Calculated properties

We ran TASK on an In vacancy near the interface of Al2O3 on As-terminated In0.5Ga0.5As(001) (8.4 Å into the In0.5Ga0.5As from interface 2, the lower As-terminated (001) face of In0.5Ga0.5As against Al2O3, at a site bonded to 4 As) (remark: one site in one model; a metastable level in HSE06; the defect moves or rebonds away from this site; not converged with the cell's size; a broken-symmetry spin state; the same calculation in HSE06 missed its lab check) and found that its +1/-1 trap level above the In0.5Ga0.5As valence band edge is 0.18 eV.